DFT results

According to PBEsol, orthorhombic In5PAs3Sb in Imm2, #44 has a volume of 28.8 Å³/atom.